| compound | space group | case | functional | mean distance to the nearest neighbour [Å] | distance between the film's outermost nuclei [Å] | shortest distance between two atoms [Å] |
|---|---|---|---|---|---|---|
| BAlAsBi (11-20) | R3m | d_slab = 7.9 Å | PBEsol | 2.214 | 6.574 | 2.008 |